First-principles data

## pristine (100) surface of TiN, bis(cyclopentadienyl)nickel adsorbed on a full inhibitor layer of aniline (bound by aniline → C6H6N* + ½ H2; 4.5 per nm²), 1.78 nm² cell, gas at 10 Pa
transition-state theory on rev-vdW-DF2//r2SCAN+rVV10 results
remark: not checked against measurements; its electronic state is in doubt; with estimated vibrations
log10 of the equilibrium fractional coverage of the molecular (non-dissociated) precursor state at 250 °C, ignoring its reactions: -9.4

## bare (110) face of molybdenum, reaction MoO2Cl2 → MoO2Cl* + Cl* at a full inhibitor layer of iodoethane (bound by EtI → C2H5* + I*; 2.6 per nm²), 1.54 nm² cell, gas at 10 Pa
transition-state theory on rev-vdW-DF2//r2SCAN+rVV10 results
remark: not checked against measurements; a higher saddle may lie on the way; from a constrained structure, not a true saddle; the inhibitors move aside, over an unknown barrier; with estimated vibrations
log10 of the net turnover frequency in s⁻¹ at 250 °C, neglecting competing reactions: 4.2
log10 of the net turnover frequency in s⁻¹ at 400 °C, neglecting competing reactions: 3.7
log10 of the net turnover frequency in s⁻¹ at 550 °C, neglecting competing reactions: 3.0

## bare W(110), reaction C4H9S* → C4H9* + S* at a full inhibitor layer of butanethiol (bound by BuSH → C4H9S* + ½ H2; 6.1 per nm²), 1.48 nm² cell
r2SCAN+rVV10 results
remark: this method missed its lab check on layers' densities and losses
kinetic barrier: 0.47 eV

## amorphous SiO2 with 4.1 OH per nm², carrying the product of O-H* + Ru(cymene)(chd) → O-Ru(cymene)(chd·H)*, reaction Ru(cymene)(chd·H)* + H2 → RuH(cymene)(chd·H)* + H* (with that H on an atom that held the fragment), 1.45 nm² cell
ωB97M-V//r2SCAN+rVV10 results
remark: not checked against measurements; a product has no bond to the surface, and might desorb; one patch of a glass that a learned potential made; other bonds change too; the precursor's own reaction is doubtful; the slab has a lower form
E(adsorbed products) − E(separated reactants): -0.65 eV

## bare cubic-phase TaN(100) with a distortion, MoO2Cl2 adsorbed on a full inhibitor layer of bis(dimethylamino)dimethylsilane (bound by SiMe2(NMe2)2 → SiC4H12N* + C2H6N*; 1.3 per nm²), less one molecule per cell,, 1.54 nm² cell
transition-state theory on rev-vdW-DF2//r2SCAN+rVV10 results
remark: not checked against measurements; its electronic state is in doubt; the ideal slab's distortion is peculiar to this cell; with estimated vibrations
Arrhenius activation energy of molecular desorption at 400 °C: 5.88 eV
base-10 logarithm of the rate constant for desorption of the intact molecule in s⁻¹ at 250 °C: -36.9
base-10 logarithm of the rate constant for desorption of the intact molecule in s⁻¹ at 400 °C: -24.2
base-10 logarithm of the rate constant for desorption of the intact molecule in s⁻¹ at 550 °C: -16.2

## bare W-terminated (0001) surface of WC, reaction HfCp(NMe2)3 → Hf(NMe2)3* + C5H5* (HfCp(NMe2)3 = (cyclopentadienyl)tris(dimethylamido)hafnium), 0.88 nm² cell
rev-vdW-DF2//r2SCAN+rVV10 results
remark: r2SCAN+rVV10 missed its lab check on barriers; a higher saddle may lie on the way; crowded by its periodic images
activation energy Ea referenced to the adsorbed state: 1.42 eV
apparent barrier (transition state vs. separated reactants): -1.73 eV

## bare (100) face of copper, reaction Hf(NMe2)4 → Hf(NMe2)3* + NMe2* (Hf(NMe2)4 = tetrakis(dimethylamido)hafnium) at a full inhibitor layer of butanethiol (bound by BuSH → C4H9S* + ½ H2; 5.9 per nm²), 1.01 nm² cell, gas at 10 Pa
transition-state theory on r2SCAN+rVV10 results
remark: not checked against measurements; a surface atom is drawn up, over an unknown barrier; from a constrained structure, not a true saddle; its electronic state is in doubt; the final products' energy is unknown; with estimated vibrations
log10 of the net turnover frequency in s⁻¹ at 150 °C, neglecting competing reactions: -48.1
log10 of the net turnover frequency in s⁻¹ at 250 °C, neglecting competing reactions: -40.0
log10 of the net turnover frequency in s⁻¹ at 350 °C, neglecting competing reactions: -34.4

## hydroxylated monoclinic HfO2(-111), with 2.3 terminal OH and 2.3 bridging OH per nm², reaction C4H9S* → C4H8 + S* + H* at a full inhibitor layer of butanethiol (bound by BuSH + OH* → C4H9S* + H2O; 3.8 per nm²), 1.31 nm² cell
ωB97M-V//r2SCAN+rVV10 results
remark: r2SCAN+rVV10 missed its lab check on layers' densities and losses
kinetic barrier: 3.08 eV
reaction energy to the adsorbed products: 1.98 eV
reaction energy ΔE, products fully separated: 2.77 eV
desorption energy E_des of the gas-phase product: 0.78 eV